Calculated properties

- AlMg₂CuSe₄ in I4̄: DFT-r2SCAN shear modulus μ 23 GPa, Young's modulus 60 GPa
- SrRhAs in P213: DFT-r2SCAN shear modulus μ 20 GPa, Young's modulus 56 GPa
- Pd₅Ta in C2/m: DFT-r2SCAN shear modulus μ 80 GPa, Young's modulus 213 GPa
- InHf₂N in P6₃/mmc: DFT-r2SCAN shear modulus μ 97 GPa, Young's modulus 241 GPa
- Sr3Si2As4 in C2/c: r2SCAN+rVV10 shear modulus μ 33 GPa, Young's modulus 81 GPa
- Lu2Te3 in Fddd: DFT-r2SCAN shear modulus μ 25 GPa, Young's modulus 62 GPa
- CaCu3Se3 in R-3: r2SCAN+rVV10 shear modulus μ 23 GPa, Young's modulus 61 GPa
- CuIn31O32 in I4mm: DFT-r2SCAN shear modulus μ 27 GPa, Young's modulus 73 GPa